Within HSE, wurtzite AlN with In on 4.17% of the cation sites and Lu on 4.17% of the cation sites (stress-free, one quasi-random Al44In2Lu2N48 cell) is found to have an ε_⊥(0) relative to c at fixed strain of 8.08 and a low-frequency dielectric constant for E ∥ c, clamped cell of 9.66.
wurtzite AlN with Ca on 6.25% of the cation sites and compensating vacancies on 2.08% of the N sites (stress-free, one quasi-random Al45Ca3N47 cell) was studied in HSE, where its ε_⊥(0) relative to c at fixed strain equals 8.23 and its low-frequency dielectric constant for E ∥ c, clamped cell equals 10.73.
Within r²SCAN, wurtzite GaN with Mg on 2.08% of the cation sites and O on 2.08% of the anion sites (stress-free, one quasi-random Ga47MgN47O cell) (remark: not checked against measurements) is found to have an ε_⊥(0) relative to c at fixed strain of 9.58 and a low-frequency dielectric constant for E ∥ c, clamped cell of 10.65.
Within GGA-PBEsol, wurtzite AlN with Mg on 6.25% of the cation sites and compensating vacancies on 2.08% of the N sites (stress-free, one quasi-random Al45Mg3N47 cell) is found to have an ε_⊥(0) relative to c at fixed strain of 8.45 and a low-frequency dielectric constant for E ∥ c, clamped cell of 10.08.
Within GGA-PBEsol, wurtzite AlN co-doped with Zn (12.5% of cation sites) and Mo (4.17% of cation sites) (stress-free, one quasi-random Al40Zn6Mo2N48 cell) (remark: the gap is narrow, which makes responses unsure) is found to have an ε_⊥(0) relative to c at fixed strain of 10.03 and a low-frequency dielectric constant for E ∥ c, clamped cell of 12.80.
Within r2SCAN+rVV10, calcium-doped wurtzite ZnO (25% of cation sites) ((0001) film at 0% biaxial strain, one quasi-random Zn36Ca12O48 cell) (remark: not checked against measurements) is found to have an ε_⊥(0) relative to c at fixed strain of 8.33 and a low-frequency dielectric constant for E ∥ c, clamped cell of 10.34.
Within GGA-PBEsol, wurtzite GaN co-doped with Li (8.33% of cation sites) and Nb (8.33% of cation sites) (stress-free, one quasi-random Ga40Li4Nb4N48 cell) (remark: not checked against measurements) is found to have an ε_⊥(0) relative to c at fixed strain of 11.92 and a low-frequency dielectric constant for E ∥ c, clamped cell of 17.12.
defective WZ ZnO with an uncompensated vacancy fraction of 4.17% on the O sublattice (stress-free, Zn48O46 cell) was studied in HSE (remark: not checked against measurements), where its ε_⊥(0) relative to c at fixed strain equals 8.93 and its low-frequency dielectric constant for E ∥ c, clamped cell equals 9.75.
indium-doped wurtzite AlN (4.17% of cation sites) (stress-free, one quasi-random Al46In2N48 cell) was studied in DFT-LDA, where its ε_⊥(0) relative to c at fixed strain equals 8.22 and its low-frequency dielectric constant for E ∥ c, clamped cell equals 9.68.
lanthanum-doped wurtzite Al0.67Sc0.33N (4.17% of cation sites) (stress-free, one quasi-random Al30Sc16La2N48 cell) was studied in GGA-PBEsol, where its ε_⊥(0) relative to c at fixed strain equals 10.94 and its low-frequency dielectric constant for E ∥ c, clamped cell equals 15.42.